Computed values

interstitial hydrogen near the interface of hexagonal BN on single-layer WSe2 (3.3 Å into the h-BN from interface 2, bonded to 1 N at charge +1, bonded to 2 B at charge -1) was studied in HISS (remark: one site in one model; includes a wider rearrangement of the stack; not converged with the cell's size; the same calculation in HSE06 missed its lab check), where its defect level (+1/-1) above the valence band edge of monolayer WSe2 equals 1.64 eV.